Calculated properties

Compound	Symmetry	Method	Density of electronic states g(E) within roughly 0.2 eV on either side of the Fermi level [states/eV per atom]	Mean carrier speed at the Fermi energy [10⁵ m/s]
MoMnFeAl	P4mm, no. 99	WC	0.452	2.468